Calculated properties

TaBa3F11 (Fmmm, #69) (element: F, temperature: 800, vacancies: 0) was studied in PET-MAD corrected by r2SCAN+rVV10, by classical dynamics, where its log₁₀ F tracer diffusivity (or upper bound) in the defect-free crystal at 800 K from MD with a DFT-corrected potential equals -6.32 cm²/s, its log₁₀ σ_F (ionic, 800 K, perfect crystal, value or upper limit) equals -1.30 log₁₀ of S/cm and its activation energy for F diffusion in the perfect crystal from MD with a DFT-corrected potential equals 0.48 eV.
Within PET-OMat corrected by r2SCAN+U, by classical dynamics, NdRbF4 (R-3m, #166) (element: F, temperature: 800, vacancies: 0) is found to have a log₁₀ F tracer diffusivity (or upper bound) in the defect-free crystal at 800 K from MD with a DFT-corrected potential of -6.15 cm²/s and a log₁₀ σ_F (ionic, 800 K, perfect crystal, value or upper limit) of -0.95 log₁₀ of S/cm.